Simulation summary

Task: estimate the DFT-LDA result for CuSbSiTe4 in I-4 (remark: without LO-TO splitting).
Answer: highest phonon wavenumber at q = 0 (without LO–TO splitting) 349 1/cm

Task: estimate the DFT-LDA result for Cr3N2 in #166.
Answer: cell volume per atom 8.4 Å³ per atom